AgGaSSe (space group I212121) / SevenNet-0 (machine-learned potential) / formation enthalpy -0.5 eV atom⁻¹
InSc3O6 (space group R3), +2% biaxial strain in the (0001) plane, other dimensions held / PBE / average distance from each atom to its closest neighbor 2.120 Å / shortest Sc nearest-neighbour distance 2.111 Å / distance from Sc to its farthest first-shell neighbor 2.250 Å